At the rev-vdW-DF2 level, Mo2SSe3 [P3m1] (-1.5% biaxial strain in the (0001) plane) shows a lowest zone-centre optic mode frequency (negative when imaginary) of 27.71 1/cm.

According to PET-OMat-S (machine-learned potential), Pb5S4Se [I4/m, tetragonal] has a lowest zone-centre optic mode frequency (negative when imaginary) of 12.47 1/cm.